Simulation summary

| compound | space group | method | density [g/cm³] | energy above competing phases [meV/atom] | cohesive energy [eV/atom] | states at Fermi level [per eV per atom] |
|---|---|---|---|---|---|---|
| Al₄Te₂Se₃ | C2/m | r²SCAN+rVV10 | 4.93 | 205 | 3.68 | 0.23 |
| Zr3Co8Ga | R3m | DFT-r2SCAN | 8.35 | 64 | 5.03 | 0.98 |
| Li₆Sr₂Mg intermetallic | P3̄m1 | DFT-r2SCAN | 1.54 | 24 | 1.64 | 0.55 |
| Th₃Al₄ intermetallic | Immm | DFT-r2SCAN | 7.44 | 15 | 5.01 | 0.49 |